Computed values

DFT-PBEsol gives the As_Si defect (site 3 of 3) in Ge5Si3 (space group P1, No. 1) (1 out of 12) a lattice constant a of 3.969 Å, a lattice constant b of 6.843 Å, a lattice constant c of 6.849 Å, a mean distance from the doped site to its 4 nearest neighbours of 2.492 Å and a change in volume per atom of 0.646 %.
DFT-PBEsol predicts that the (110) facet of CaF2-type CoSi2 (t_film = 11.4 Å) has a density of states within about 0.2 eV of the Fermi level of 0.477 states/eV per atom.
DFT-r2SCAN predicts that the (001) surface of scheelite-type NaO4I (space group I41/a) (8.5 Å film) has a mean distance to the nearest neighbour of 1.889 Å, a distance between the film's outermost nuclei of 7.931 Å and a shortest distance between two atoms of 1.769 Å.
optB88-vdW gives the C_i (q = 0) defect in BaPtSi3 (space group I4mm, No. 107) (calculated in a cell of 25 atoms) a density of states within about 0.4 eV of the Fermi level of 0.329 states/eV per atom.
PET-OMat-S (machine-learned potential) predicts that the Cl_N defect (next to 4 Ta and 2 W) in TaWN2 (space group Pmm2, No. 25) (1 out of 16) has a substitution energy of 5.6 eV.
PET-OMat-S (machine-learned potential) predicts that the (10-10) facet of MnCoS2 (space group P-3m1, No. 164) (t_film = 11.3 Å) has a surface energy of 0.5 J/m2.
DFT-PBE predicts that the H_i (q = 0) defect in diamond-cubic Ge (calculated in a cell of 32 atoms) (remark: doubtful) has a density of states within about 0.4 eV of the Fermi level of 0.120 states/eV per atom.
DFT-r2SCAN gives a film with its surfaces parallel to the (001) planes of NiP2 (film thickness ~14 Å) an ionization energy of 5.0 eV.
DFT-PBE predicts that a neutral Hf vacancy in HfZrTiN3 (space group P3m1) (24-atom cell) has a density of states within about 0.4 eV of the Fermi level of 0.318 states/eV per atom.
PW91 gives the (100) facet of C54 TiGe2 (space group Fddd, No. 70) (t_film = 6.3 Å) a work function of 4.1 eV.
DFT-PBE gives a film with its surfaces parallel to the (001) planes of ScAg2 (film thickness ~14 Å) a lattice constant a of 3.568 Å, a mean distance to the nearest neighbour of 2.932 Å and a height between the outermost atoms of 12.02 Å.
PBE+D3(BJ) gives the O_N defect in Ga2Al2NP3 (space group C2, No. 5) (1 out of 4) a calculated widest gap near the Fermi level of 0.869 eV and a calculated gap between filled and empty levels of 0.000 eV.
DFT-PBE predicts that the As_Si defect (next to 2 Ge, 3 Si, 2 V and 3 W) in VW2Ge3Si3 (space group Cm, No. 8) (1 out of 9) (remark: doubtful: it includes the strain energy of another functional's geometry) has a substitution energy of 0.6 eV.
DFT-PBEsol gives the (010) facet of YIn2N3 (space group Immm, No. 71) (t_film = 4.8 Å) an ionization energy of 4.1 eV.
DFT-PBEsol gives Ga substituting for Zn in ZnSnN2 (space group R3m) (1 in 7) a lattice constant a of 3.392 Å, a lattice constant c of 16.35 Å, a mean distance from the doped site to its 4 nearest neighbours of 1.974 Å and a change in volume per atom of 0.327 %.
r2SCAN+D3(BJ) predicts that Te2Se (space group C2, No. 5) has a highest zone-centre vibration of the computed cell of 185.6 cm⁻¹ and an energy of mixing from Te and Se in the P3121 structure of -18.31 meV/atom.
DFT-PBE predicts that the (11-20) surface of CoNiAs2 (space group P-3m1) (5.4 Å film) has a calculated band gap of 0.0 eV.
optB86b-vdW predicts that the (11-20) facet of wurtzite InN (t_film = 9.0 Å) has an ionization energy of 5.5 eV.
PBE+D3(BJ) predicts that a two-dimensional (2D) nanosheet of Zr2TiS3Se3 (space group R3, No. 146) (2L) has a cleavage energy of 0.5 J/m2.
DFT (LDA) predicts that HfWN2 (space group P-6m2, No. 187) (remark: doubtful: it includes the strain energy of another functional's geometry) has a formation energy of -1.2 eV/atom.
DFT-PBEsol predicts that a neutral In vacancy (site 4 of 4) in In2GaAs2Sb (space group P3m1) (36-atom cell) has a mean outward shift of the defect site's first shell of neighbours of -0.537 Å and a largest shift of a host atom of 0.623 Å.
In experiments on Al2Cu (I4/mcm), a = 6.054, c = 4.894 Å (θ, tetragonal). DFT-PBE gives θ-Al2Cu (space group I4/mcm, No. 140) a lattice constant a of 6.055 Å and a lattice constant c of 4.885 Å.
PET-OMat-S (machine-learned potential) gives the (100) surface of WMoIn2As2 (space group C2/m) (4.7 Å film) a surface energy of 0.6 J/m2.
vdW-DF2 predicts that the (010) facet of ZnAs (space group Pbca, No. 61) (t_film = 7.3 Å) has an electron affinity of 4.0 eV.